* eta-carbide W6Ni6C: r²SCAN V/N 12 Å³/atom